Simulation summary

Crystal; Space group; Functional; Remark; Result
cubic SrTl; Pm3̄m; MACE-MPA-0 (machine-learned potential); without LO-TO splitting; maximum zone-center phonon frequency (no LO-TO splitting) 82 cm-1
monoclinic SnCO₄; C2/m; HSE06@PBE; -; computed minimum direct band gap 3.233 eV